Formula & Space group & System & Functional & Remark & Result \\
\hline
Mg3Zn5O8 & Pm & neutral O vacancy (site 4 of 8), 32-atom cell, from the pure elements & LDA & doubtful: it includes the strain energy of another functional's geometry & E_form 4.4 eV \\
monoclinic Y3Cu2Zn4 & #12 & - & PBEsol & without LO-TO splitting & highest optical phonon frequency at Γ 211 cm^-1 \\
VNi2Al & P4/mmm & neutral V-on-Ni antisite, 32-atom cell & PBEsol & - & average DOS within approximately ±0.4 eV of the Fermi level 0.874 states/eV per atom \\
tetragonal Hf5CN4 & #139 & - & r2SCAN & - & unit-cell edge length a 3.214 Å; unit-cell edge length c 22.79 Å \\
orthorhombic Ni5Al3 & #55 & (100) surface plane, film 7.4 angstroms in thickness & BLYP & doubtful: it includes the strain energy of another functional's geometry & surface energy γ 1.7 J/m^2 \\
monoclinic Ag3Al & #12 & Ga_{Al} defect, 1 out of 8 & r2SCAN & - & average DOS within approximately ±0.4 eV of the Fermi level 0.269 states/eV per atom \\
orthorhombic Zr2Co3Si4 & #64 & - & PET-OMat-S (machine-learned potential) & - & lowest zone-centre optic mode frequency (negative when imaginary) 80.20 cm^-1 \\
Zr5Ga2C3 & C2/m & Ti substituting for Zr (site 1 of 3), 1 in 15 & HSE06 & - & average DOS within approximately ±0.4 eV of the Fermi level 0.247 states/eV per atom \\
trigonal Hf3TiBi2P2 & #156 & (11-20) surface plane, film 9.4 angstroms in thickness & HSE06 & - & average DOS within approximately ±0.2 eV of the Fermi level 0.306 states/eV per atom \\
Cu2Sb-type manganese aluminum germanide & - & Cu_{Mn} defect, 1 out of 8 & r2SCAN & - & average DOS within approximately ±0.4 eV of the Fermi level 0.365 states/eV per atom; spin polarization ratio near the Fermi energy 11.03 %; total magnetic moment per cell 17.96 Bohr magnetons; maximum spin magnetic moment on a single atom 2.934 Bohr magnetons \\
Hg2SeTe & Pmn21 & (100) surface, 9.0 Å film & LAK & - & CBM depth below vacuum 4.3 eV \\
orthorhombic FeCoNi6 & #63 & - & PBEsol & - & magnetization M 1.0 μ_B/atom \\
Fe3Co3Ni2 & Fmmm & - & r2SCAN & - & theoretical band gap 0.0 eV \\
trigonal ScAg2InO4 & #164 & (10-10) surface plane, film 14.0 angstroms in thickness & MACE-MPA-0 (machine-learned potential) & - & surface energy γ 0.7 J/m^2 \\
Cr4InGeC2 & P-6m2 & Al substituting for Ge, 1 in 4 & PBEsol+DMFT & - & largest persistent d-electron local moment in the paramagnet 0.624 Bohr magnetons; maximum equal-time d-shell moment 2.064 Bohr magnetons \\
hexagonal Mg3Y3PdCu2 & #189 & (10-10) surface plane, film 12.8 angstroms in thickness & vdW-DF2 & - & average DOS within approximately ±0.2 eV of the Fermi level 0.978 states/eV per atom \\